{"compound": "(010)-oriented BaSn2S5 surface", "space_group": "No. 56", "system": "S-terminated, with Sn beneath, from the bulk band edges", "method": "HSE06", "VBM depth below vacuum [eV]": 6.73}
{"compound": "(010)-oriented Ba2LaAlTe5 surface", "space_group": "No. 36", "system": "LaTe-terminated, with Te beneath, from the bulk band edges", "method": "HSE06", "VBM depth below vacuum [eV]": 5.25}
{"compound": "MgO2", "space_group": "Pa-3", "system": "(110) surface, ending in O over Mg2O2, from the bulk band edges", "method": "r²SCAN", "VBM depth below vacuum [eV]": 6.39}
{"compound": "(100)-oriented Sr5Cu2O8 surface", "space_group": "No. 139", "system": "SrCu2O4-terminated, with Sr2O2 beneath, from the bulk band edges", "method": "HSE06", "VBM depth below vacuum [eV]": 5.94}
{"compound": "Cu(O2)F3", "space_group": "P2/m", "system": "(10-2) surface, ending in half a plane of Cu over OF, from the bulk band edges", "method": "r²SCAN+rVV10", "VBM depth below vacuum [eV]": 8.13}
{"compound": "(100)-oriented ordered Mg0.5Zn0.5O surface", "space_group": "No. 33", "system": "MgZnO2-terminated, with MgZnO2 beneath, from the bulk band edges", "method": "r²SCAN", "VBM depth below vacuum [eV]": 6.09}
{"compound": "(110)-oriented MnSnGeO6 surface", "space_group": "No. 102", "system": "terminated by 2 O, with O beneath, from the bulk band edges", "method": "HSE06", "VBM depth below vacuum [eV]": 8.11}
{"compound": "(10-11)-oriented NaSr3SbO6 surface", "space_group": "No. 167", "system": "terminated by a half-occupied layer of NaSr, with O beneath, from the bulk band edges", "method": "r²SCAN", "VBM depth below vacuum [eV]": 4.56}
{"compound": "(122)-oriented C6H4AgN5 surface", "space_group": "No. 2", "system": "AgCN5H3-terminated, with C5H beneath, from the bulk band edges", "method": "HSE06", "VBM depth below vacuum [eV]": 6.60}
{"compound": "AgMoO2(PO4)", "space_group": "No. 14", "system": "(010) surface plane, Ag-terminated, with O and AgO beneath, from the bulk band edges", "method": "HSE06", "VBM depth below vacuum [eV]": 7.99}
{"compound": "(110)-oriented pyrite-type SnO2 surface", "system": "O-terminated, with Sn2O2 beneath, from the bulk band edges", "method": "HSE06", "VBM depth below vacuum [eV]": 8.30, "lab value": "SnO2 (P42/mnm): ionisation energy 7.9 eV (valence band maximum relative to vacuum)"}
{"compound": "(10-2)-oriented Cu2CoB2O6 surface", "space_group": "No. 14", "system": "O-terminated, with O and Cu2CoBO2 beneath, from the bulk band edges", "method": "r²SCAN+U", "VBM depth below vacuum [eV]": 5.88}
{"compound": "(001)-oriented CaCuO2 surface", "space_group": "No. 123", "system": "terminated by a half-occupied layer of Ca, with CuO2 beneath, from the bulk band edges", "method": "r²SCAN", "remark": "The ionisation energy lies outside the usual range, so it may be wrong", "VBM depth below vacuum [eV]": 1.27}
{"compound": "(100)-oriented TeSeO4 surface", "space_group": "No. 9", "system": "O-terminated, with TeSeO2 beneath, from the bulk band edges", "method": "r²SCAN", "VBM depth below vacuum [eV]": 7.19}
{"compound": "(10-11)-oriented Eu3As2S8 surface", "space_group": "No. 167", "system": "Eu-terminated, with S beneath, from the bulk band edges", "method": "r²SCAN+rVV10", "VBM depth below vacuum [eV]": 4.01}
{"compound": "(013)-oriented Ba4TeSe2S surface", "space_group": "No. 74", "system": "terminated by a half-occupied layer of Ba, with Se3S beneath, from the bulk band edges", "method": "HSE06", "VBM depth below vacuum [eV]": 4.03}
{"compound": "Sr2MnWO6", "space_group": "P21/c", "system": "(001) surface, ending in 2 O over MnW, from the bulk band edges", "method": "r²SCAN+U", "VBM depth below vacuum [eV]": 5.20}
{"compound": "3C-SiC", "space_group": "F-43m", "system": "(100) surface, ending in C over Si, from the bulk band edges", "method": "HSE06", "VBM depth below vacuum [eV]": 6.36, "lab value": "SiC (cubic, F-43m): ionisation energy 7 eV (photoemission threshold)"}
{"compound": "(010)-oriented PtSnSe surface", "space_group": "No. 29", "system": "Se-terminated, with Pt beneath, from the bulk band edges", "method": "HSE06", "VBM depth below vacuum [eV]": 5.77}
{"compound": "Y2MnO4(AsO4)", "space_group": "No. 119", "system": "(110) surface plane, terminated by 2 O, with YAs beneath, from the bulk band edges", "method": "HSE06", "VBM depth below vacuum [eV]": 8.43}
{"compound": "(01-12)-oriented GdCuO2 surface", "space_group": "No. 166", "system": "O-terminated, with GdCu beneath, from the bulk band edges", "method": "HSE06", "VBM depth below vacuum [eV]": 5.33}
{"compound": "(001)-oriented PrMoO4Br surface", "space_group": "No. 2", "system": "O-terminated, with Br and Mo beneath, from the bulk band edges", "method": "HSE06", "remark": "4f levels left out", "VBM depth below vacuum [eV]": 8.08}
{"compound": "CaNb2O(P4O13)(P2O7)", "space_group": "No. 12", "system": "(110) surface plane, terminated by 2 O (out of 3 O), with O (out of 3 O) and 2 P beneath, from the bulk band edges", "method": "r²SCAN", "VBM depth below vacuum [eV]": 9.75}
{"compound": "(10-10)-oriented 6H-perovskite Ba3MgRu2O9 surface", "system": "terminated by a half-occupied layer of Ba2Mg2, with O beneath, from the bulk band edges", "method": "r²SCAN", "VBM depth below vacuum [eV]": 3.68}
{"compound": "BiNiTeO6", "space_group": "P-31c", "system": "(0001) surface, ending in half a plane of Bi over 3 O, from the bulk band edges", "method": "r²SCAN", "VBM depth below vacuum [eV]": 4.94}
{"compound": "(100)-oriented ScCrF6 surface", "space_group": "No. 225", "system": "F-terminated, with ScCrF4 beneath, from the bulk band edges", "method": "HSE06", "VBM depth below vacuum [eV]": 10.23}
{"compound": "(10-1)-oriented Rb2NaMnO4 surface", "space_group": "No. 11", "system": "Rb-terminated, with O beneath, from the bulk band edges", "method": "HSE06", "VBM depth below vacuum [eV]": 4.15}
{"compound": "(101)-oriented NaLuP2S6 surface", "space_group": "No. 2", "system": "S-terminated, with S and S beneath, from the bulk band edges", "method": "HSE06", "VBM depth below vacuum [eV]": 6.65}
{"compound": "Zn4OS3", "space_group": "P-43m", "system": "(100) surface, ending in half a plane of Zn over 2 S, from the bulk band edges", "method": "r²SCAN", "VBM depth below vacuum [eV]": 5.75}
{"compound": "(100)-oriented zircon-type LuAsO4 surface", "system": "O-terminated, with LuAsO2 beneath, from the bulk band edges", "method": "r²SCAN", "VBM depth below vacuum [eV]": 8.35}
{"compound": "(11-1)-oriented Cu2Ga2Se3S surface", "space_group": "No. 5", "system": "Cu-terminated, with GaSe2 beneath, from the bulk band edges", "method": "HSE06", "VBM depth below vacuum [eV]": 5.68}
{"compound": "Zr2Ni2InSb", "space_group": "I-42d", "system": "(001) surface, ending in half a plane of Ni over Zr2InSb, from the bulk band edges", "method": "HSE06", "VBM depth below vacuum [eV]": 4.43}